DFT results

With r²SCAN on HSE06 geometries, we obtain for Al incorporated on the Hf sublattice next to F incorporated on the O sublattice (Al_Hf–F_O) in HfO2 [Pca21] (charge -1, spin 1/2, on the O site with 3 Hf at a mean 2.10 Å, about C1 symmetry, nucleus: Hf with 7 O at 2.06 to 2.27 Å, 3.46 Å from the atom with the most spin) (remark: hardly checked against measurements for such a metal; this charge is never the stable one; the electron may be partly the host's own; the orbital term is left out, and may be large; the isotropic part lacks core polarization) an isotropic hyperfine coupling constant of ¹⁷⁷Hf of -14.0 MHz and a dipolar ¹⁷⁷Hf hyperfine coupling constant T (A∥ = a_iso + 2T) of 1.54 MHz.